Within rev-vdW-DF2, BHCl(ads) → BCl(ads) + H(ads) on the Rh(211) surface is found to have a dTS(B-H), breaking bond of 1.74 Å, a TS imaginary mode frequency with a frozen slab (absolute value) of 322 cm⁻¹ and a Bader charge on the adsorbate in the transition state (net) of 0.04 e.